Calculated properties

[SevenNet-l3i5+D3(BJ) (machine-learned potential)] indium gallium nitride (In2GaN3) (space group Cm): E_form = -0.18 eV/atom